Calculated properties

DFT (LDA) run on NiAsS4 in C2/m finished: volume = 16.9 Å³ per atom
hybrid DFT (HSE06) run on Nb5Mo in Cmmm (remark: doubtful: it relaxed to a cell whose proportions differ from the given one's by over 8%) finished: density of states within about 0.2 eV of the Fermi level = 0.854 states/eV per atom